Hf2NiAsP(10-10) slab [P63/mmc], 9.8 Å film | HISS | calculated Eg 0.00 eV